Simulation summary

- OH-terminated α-cristobalite SiO₂(101) with 4.9 single Si-OH groups per nm², gain peak (mostly the O-H stretch of OH bonded to Hf and Si) in the infrared difference spectrum (after less before, reacting groups only, field normal to the surface, 20 cm-1 line width) of the step O-HfBr3* + H2O → O-HfBr2(OH)* + HBr (earlier: HfBr4 binds at O-H and loses Br as HBr), cell covering 1.6 square nanometres: r2SCAN+rVV10 (remark: not checked against measurements; the product may have lower forms) per-cell gain in infrared absorption intensity, given as that of one equally tall line 1.4 km/mol
- otherwise H-covered Si(110), gain peak (mostly the symmetric N-H stretch of NH2 bonded to Si) in the infrared difference spectrum (after less before, reacting groups only, field normal to the surface, 20 cm-1 line width) of the step NH3(g) → NH2* + H* (at two bonded surface atoms (bare Si and bare Si)), 1.3 nm² cell: r2SCAN+rVV10 (remark: not checked against measurements; the product may have lower forms) per-cell gain in infrared absorption intensity, given as that of one equally tall line 1.3 km/mol
- β-Si₃N₄(0001) with 6.0 NH₂/nm² and 6.0 NH/nm², gain peak (mostly the N-H stretch of hydrogen-bonded NH2 bonded to Hf and Si; the lower in wavenumber of 2 such) in the infrared difference spectrum (after less before, reacting groups only, field normal to the surface, 20 cm-1 line width) of the step N-HfCl3* + NH3 → N-HfCl2(NH2)* + HCl (earlier: HfCl4 binds at N-H and loses Cl as HCl), cell covering 1.5 square nanometres: r2SCAN+rVV10 (remark: not checked against measurements; the product may have lower forms) per-cell gain in infrared absorption intensity, given as that of one equally tall line 19 km/mol